Within ωB97M-V/SMD//B3LYP-D4 with no outer waters, aqueous [Ce(C5HF6O2)(H2O)6]²⁺ (square antiprismatic, doublet, ligand bound by 2 carbonyl O; ligand, in any protonation state: hexafluoroacetylacetonate) is found to have an intrinsic atomic orbital charge on Ce of 1.52 e, an intrinsic atomic orbital charge on the hexafluoroacetylacetonate ligand of -0.54 e, a mean intrinsic atomic orbital charge per water ligand of 0.17 e, an intrinsic atomic orbital charge on the most positive H of 0.432 e and a spin population on Ce of 1.01.